Calculated properties

1. MoNb(221) in No. 221: r²SCAN E_surf 3.02 J/m^2
2. PtTe6 in No. 148: r2SCAN+rVV10, for the best-conducting or the mean polarisation (remark: above a zero of ε1 at 6.17 eV that is too damped to count) lowest plasmon energy for the electric field along the most conductive direction or averaged over directions 17.74 eV
3. F12H2Na2O2P2 in No. 2: the Bethe-Salpeter equation for an X-ray absorption spectrum (on r2SCAN's bands) O K-edge XANES first-peak cross section (BSE) 6.08 Mb
4. Al4As5Ga in No. 156: HSE computed energy band gap 2.11 eV
5. CaO3Pd(001) in No. 63: r2SCAN+rVV10 E_surf 1.86 J/m^2
6. AgCu2TaTeSe3 in Cm, gap: HSE06, wavelength: 193, period: 100, width: 30, height: 150: r2SCAN with the gap of HSE06, with independent particles n_film(193 nm) 2.20, k (film, λ = 193 nm) 1.31
7. Ag3LiO6Si2 in No. 12: r2SCAN+rVV10 bulk elastic modulus 176 GPa
8. IrSi3Tc in No. 116: HSE computed minimum direct energy gap 1.56 eV
9. Ti2NbZnB4 in P-6m2: r²SCAN density 5.64 g/cm³, energy relative to competing phases 136 meV/atom, energy of cohesion 5.99 eV per atom, Fermi-level density of states 0.34 per eV per atom
10. AgGeScSe3 in No. 160: MPB, on r2SCAN with the gap of HSE06 minimum center-to-center spacing of two waveguides at a wavelength of 1550 nm 1187 nm
11. CaMn2Si2 in No. 139: r²SCAN net magnetic moment μ 0.00 μ_B/atom
12. Ca2Pr4Zn3 in I4/mmm: r²SCAN volume per atom 30.6 A^3/atom